Calculated properties

Within r2SCAN meta-GGA, Ni₁₀ZnP₃ (space group P3̄m1) is found to have a resistivity times mean free path along worst axis of 35.8 ×10⁻¹⁶ Ω m².
BaCdOS (space group P63mc) was studied in r²SCAN shifted to the HSE06 gap, where its refractive index at long wavelengths equals 2.11, its electronic permittivity equals 4.44, its refractive index at 589 nm equals 2.20, its birefringence at long wavelengths equals 0.130, its birefringence at 589 nm equals 0.164 and its Abbe number equals 14.
FrPaB₂O₆ (space group Pmn2₁) was studied in r²SCAN shifted to the HSE06 gap with spin–orbit coupling, where its onset of direct absorption at 1 per μm equals 5.26 eV, its calculated onset above band gap equals 0.40 eV, its onset of direct absorption at 10 per μm equals 5.98 eV, its direct absorption at 589 nm equals 0.00 per μm and its efficiency of an ideal solar cell 0.5 μm thick by direct absorption equals 0.0 %.
FrCmTe₄ (space group P4/nbm) was studied in r²SCAN+rVV10, where its net moment equals 0.00 μB per formula unit.
Hg₂USe₂ (space group C2/m) was studied in r²SCAN+rVV10, where its plasma frequency equals 2.34 eV, its rms Fermi velocity equals 3.81 ×10⁵ m/s, its resistivity times mean free path equals 36.3 ×10⁻¹⁶ Ω m², its lowest plasma frequency equals 1.50 eV, its highest plasma frequency equals 2.92 eV and its resistivity times mean free path along best axis equals 22.8 ×10⁻¹⁶ Ω m².
ferroelectric rubidium dihydrogen phosphate (space group Fdd2) was studied in r2SCAN meta-GGA, where its mean Bader basin volume (Rb) equals 27.0 Å³, its mean Bader basin volume (H) equals 1.2 Å³, its mean Bader basin volume (P) equals 2.9 Å³ and its mean Bader basin volume (O) equals 18.0 Å³.
RbPrBeF₆ (space group P2₁/m) was studied in r2SCAN meta-GGA, where its distance to the next valence band equals 0.00 eV.
Within r2SCAN meta-GGA, Zr₂V₃Mo (space group R3̄m) is found to have a nearest neighbours (V–Mo) of 2.57 Å and a nearest neighbours (Zr–V) of 2.98 Å.
SrY₂Si₆ (space group P6/mmm) was studied in r2SCAN meta-GGA, where its interband ε2 (0.5 eV) equals 80, its interband ε2 (0.75 eV) equals 56, its interband ε2 (1 eV) equals 48, its interband ε2 (1.25 eV) equals 41, its interband ε2 (1.5 eV) equals 32 and its interband ε2 (2 eV) equals 15.
K₂SeS₃ (space group P2₁/c) was studied in r²SCAN+rVV10, where its energy of formation equals -0.8 eV per atom.
Ca₃Pt₂Zn₄ (space group C2/m) was studied in r2SCAN meta-GGA, where its states at Fermi level with spin-orbit coupling equals 0.46 per eV per atom and its cohesive energy with spin-orbit coupling equals 3.08 eV/atom.
Sc₂Au (space group Pnma) was studied in r2SCAN meta-GGA, where its permittivity at 633 nm (ε1) equals -1.4 and its permittivity at 633 nm (ε2) equals 17.